{"formula": "gaseous SiF3(dmp)", "case": "dmp: 3-dimethylaminopropyl", "xc": "PBE0-D3(BJ)", "magnitude of the dipole moment [D]": 5.47, "highest occupied molecular orbital (HOMO) energy [eV]": -7.84, "calculated E_gap (HOMO-LUMO) [eV]": 7.45, "ZPE [kJ/mol]": 471.7, "S⦵(298 K) [J/(mol K)]": 431, "calculated harmonic wavenumber of the strongest IR absorption band [cm-1]": 796}
{"formula": "gaseous Hf(NHSi(NH2)3)(MeCp)(CH3)2", "xc": "ωB97X-D3(BJ)", "permanent electric dipole moment (μ) [D]": 2.78}
{"formula": "gaseous ScCl3(NH3)", "xc": "PBE0-D3(BJ)", "magnitude of the dipole moment [D]": 5.55, "highest occupied molecular orbital (HOMO) energy [eV]": -8.64, "calculated E_gap (HOMO-LUMO) [eV]": 7.05, "ZPE [kJ/mol]": 110.4, "S⦵(298 K) [J/(mol K)]": 392, "calculated harmonic wavenumber of the strongest IR absorption band [cm-1]": 434}
{"formula": "gaseous Mg(OH)(OiPr)", "case": "name: hydroxo(isopropoxo)magnesium", "xc": "ωB97M-V without VV10//ωB97X-D3(BJ)", "magnitude of the dipole moment [D]": 0.35}